Calculations on orthorhombic O$_{4}$TeZn (Cmmm) with r2SCAN yield an E$_{f}$ of -1.25 eV atom⁻¹.
Calculations on monoclinic AuBiPb$_{3}$S$_{5}$ (Cm) with rev-vdW-DF2 yield an E$_{f}$ of -0.43 eV atom⁻¹.
With r²SCAN+U, we obtain for hexagonal AlCuO$_{2}$ (P6$_{3}$/mmc) an E$_{f}$ of -2.38 eV atom⁻¹.
Calculations on orthorhombic Be$_{2}$O$_{7}$Si$_{2}$Sr (Pmn2$_{1}$) with r2SCAN yield an E$_{f}$ of -3.13 eV atom⁻¹.
With r²SCAN+rVV10, we obtain for trigonal GaLiTe$_{2}$ (P3m1) an E$_{f}$ of -0.59 eV atom⁻¹.
With r2SCAN, we obtain for LiCu2VS4 (P222) an E$_{f}$ of -0.86 eV atom⁻¹.
With r2SCAN, we obtain for cubic Ag$_{2}$Na (Fd$\bar{3}$m) an E$_{f}$ of -0.07 eV atom⁻¹.
Calculations on tetragonal As$_{2}$Be$_{6}$Se$_{3}$ (I$\bar{4}$m2) with r²SCAN+rVV10 yield an E$_{f}$ of -0.59 eV atom⁻¹.
Calculations on Sr2PbSbO6 (P21/c) with r²SCAN+rVV10 yield an E$_{f}$ of -2.23 eV atom⁻¹.
Calculations on orthorhombic BiCr$_{2}$GdO$_{6}$ (Pmn2$_{1}$) with r2SCAN yield an E$_{f}$ of -2.49 eV atom⁻¹.
With r²SCAN+rVV10, we obtain for Bi7Te (C2/m) an E$_{f}$ of -0.03 eV atom⁻¹.
Calculations on rhombohedral BF$_{3}$MgO$_{3}$Si (R3) with r²SCAN+rVV10 yield an E$_{f}$ of -3.18 eV atom⁻¹.